{"compound": "MgZr3O", "space_group": "Pm-3m", "method": "LDA", "minimum optical phonon frequency ω_min at the Γ point (imaginary modes negative) [cm^-1]": 91.88}
{"compound": "CrPt5", "space_group": "P-62m", "method": "SevenNet-l3i5 (machine-learned potential)", "remark": "not the ground state", "mean atomic volume [Å3/atom]": 15.3}
{"compound": "TiW2NbSi4", "space_group": "Pmm2", "method": "PBEsol", "mean atomic volume [Å3/atom]": 14.7}
{"compound": "SrPd2GeP", "space_group": "I4mm", "method": "BEEF-vdW", "remark": "doubtful: it includes the strain energy of another functional's geometry", "formation energy from the elements [eV atom⁻¹]": -0.73}
{"compound": "VMoIrAu", "space_group": "Pmmm", "method": "HSE06", "mean atomic volume [Å3/atom]": 14.6}
{"compound": "TaNbN", "space_group": "P31m", "method": "MACE-MPA-0 (machine-learned potential)", "single-crystal elastic constant C44 [GPa]": 96.47, "ν_VRH": 0.342, "longitudinal sound velocity vl (polycrystalline) [km s⁻¹]": 5.937, "vt (polycrystal) [km s⁻¹]": 2.912, "Debye temperature ΘD from the average sound velocity [K]": 407.1}
{"compound": "TiTaAlC", "space_group": "P-3m1", "method": "r2SCAN", "theoretical density [g/cm3]": 7.903, "average nearest-neighbour interatomic distance [Å]": 2.321, "a-axis lattice constant [Å]": 3.064, "cell length c [Å]": 13.84, "min. NN distance for Al [Å]": 2.862}
{"compound": "BaSiO3", "space_group": "R-3m", "system": "-4.5% uniaxial strain along [1-100]", "method": "r2SCAN", "mean lateral strain ε_lat [%]": 1.088}